First-principles data

Cd2 Nb2 O7 (space group C2/m, no. 12) by HSE06 => mean distance from the Cd site to its 6 nearest neighbours 2.322 Å
Mg2Al2CdS6 (space group C2/m) by r2SCAN => mean distance from the Cd site to its 6 nearest neighbours 2.670 Å
Cd1 Pb2 Sn1 Te4 (space group C2/m, no. 12) by PBEsol => mean distance from the Cd site to its 6 nearest neighbours 3.041 Å
Cd2 Pb1 Se3 (space group P21/m, no. 11) by PBEsol => mean distance from the Cd site to its 6 nearest neighbours 2.876 Å
Cd10 S1 Se1 Te8 (space group C2/m, no. 12) by PBEsol => mean distance from the Cd site to its 6 nearest neighbours 2.954 Å
Cd3 S1 Sn1 Te3 (space group Cm, no. 8) by r2SCAN => mean distance from the Cd site to its 6 nearest neighbours 3.174 Å
Cd4 S3 Se3 Sn2 (space group Cm, no. 8) by PBEsol => mean distance from the Cd site to its 6 nearest neighbours 2.790 Å
SnCd5S2Se4 (space group C2/m) by r2SCAN => mean distance from the Cd site to its 6 nearest neighbours 2.825 Å